DFT results

monoclinic Zn$_3$Mo$_2$O$_9$ (P2$_1$/m) by DFT-r2SCAN => zinc 3d occupation number per atom 9.9, occupied Zn 3d band center relative to the valence band maximum -4.46 eV, molybdenum 4d occupation number per atom 3.4, occupied Mo 4d band center relative to the valence band maximum -4.54 eV, oxygen 2p occupation number per atom 4.9, occupied O 2p band center relative to the valence band maximum -2.98 eV
monoclinic Cs$_3$Cr$_2$SnCl$_9$ (C2) by r2SCAN+U+rVV10 => cesium 5p occupation number per atom 6.0, occupied Cs 5p band center relative to the valence band maximum -8.25 eV, chromium 3d occupation number per atom 4.6, occupied Cr 3d band center relative to the valence band maximum -2.15 eV, tin 5s occupation number per atom 1.9, occupied Sn 5s band center relative to the valence band maximum -5.57 eV
MgRuF6 (P-31c) by DFT-r2SCAN => ruthenium 4d occupation number per atom 5.5, occupied Ru 4d band center relative to the valence band maximum -4.06 eV, fluorine 2p occupation number per atom 5.6, occupied F 2p band center relative to the valence band maximum -4.89 eV
orthorhombic Ti$_2$Ni$_2$Sn (Cmmm) by DFT-r2SCAN => titanium 3d occupation number per atom 2.9, occupied Ti 3d band center relative to the Fermi level -2.10 eV, nickel 3d occupation number per atom 8.8, occupied Ni 3d band center relative to the Fermi level -2.55 eV, tin 5s occupation number per atom 1.4, occupied Sn 5s band center relative to the Fermi level -8.06 eV
Mg8RhBi2 (C2/m) by DFT-r2SCAN => rhodium 4d occupation number per atom 8.9, occupied Rh 4d band center relative to the Fermi level -2.35 eV, bismuth 6s occupation number per atom 1.9, occupied Bi 6s band center relative to the Fermi level -11.59 eV, bismuth 6p occupation number per atom 4.8, occupied Bi 6p band center relative to the Fermi level -3.15 eV
monoclinic V$_2$Ru (C2/m) by DFT-r2SCAN => vanadium 3d occupation number per atom 3.9, occupied V 3d band center relative to the Fermi level -2.12 eV, ruthenium 4d occupation number per atom 7.3, occupied Ru 4d band center relative to the Fermi level -3.49 eV
hexagonal MnRhGe (P$\bar{6}$2m) by DFT-r2SCAN => manganese 3d occupation number per atom 5.5, occupied Mn 3d band center relative to the Fermi level -3.23 eV, rhodium 4d occupation number per atom 8.4, occupied Rh 4d band center relative to the Fermi level -3.01 eV, germanium 4s occupation number per atom 1.4, occupied Ge 4s band center relative to the Fermi level -9.74 eV
monoclinic Ce$_5$CmN$_6$ (C2/m) by DFT-r2SCAN => number of electrons in occupied 5f states per curium atom 7.1, occupied Cm 5f band center relative to the Fermi level -2.88 eV, nitrogen 2p occupation number per atom 3.9, occupied N 2p band center relative to the Fermi level -2.88 eV
monoclinic CdInF$_5$ (C2/c) by DFT-r2SCAN => cadmium 4d occupation number per atom 9.9, occupied Cd 4d band center relative to the valence band maximum -4.58 eV, indium 5s occupation number per atom 0.4, occupied In 5s band center relative to the valence band maximum -4.58 eV, indium 5p occupation number per atom 0.5, occupied In 5p band center relative to the valence band maximum -2.65 eV
monoclinic Pb$_2$CdTeO$_6$ (C2/c) by DFT-r2SCAN => tellurium 5s occupation number per atom 0.7, occupied Te 5s band center relative to the valence band maximum -9.69 eV, tellurium 5p occupation number per atom 1.2, occupied Te 5p band center relative to the valence band maximum -5.45 eV, oxygen 2p occupation number per atom 5.0, occupied O 2p band center relative to the valence band maximum -2.50 eV
La3AsO6 (Cmc21) by DFT-r2SCAN => arsenic 4p occupation number per atom 1.7, occupied As 4p band center relative to the valence band maximum -3.99 eV, oxygen 2p occupation number per atom 4.8, occupied O 2p band center relative to the valence band maximum -2.38 eV
Li4FeP6O18 (P1) by r2SCAN+U => iron 3d occupation number per atom 6.2, occupied Fe 3d band center relative to the valence band maximum -3.20 eV, phosphorus 3p occupation number per atom 1.1, occupied P 3p band center relative to the valence band maximum -7.43 eV, oxygen 2p occupation number per atom 5.0, occupied O 2p band center relative to the valence band maximum -4.73 eV